DFT results

Crystal  Symmetry  Case  Method  Surface energy [J/m²]
K2BaMo2O8  R3m  (01-12) facet  r2SCAN+rVV10  0.64
InAl3O6  Pna21  (112) facet  DFT (r2SCAN)  1.54
LiBO2  P21  (001) surface  DFT (r2SCAN)  0.24
Bi2Sb  Imma  (031) facet  r2SCAN+rVV10  0.36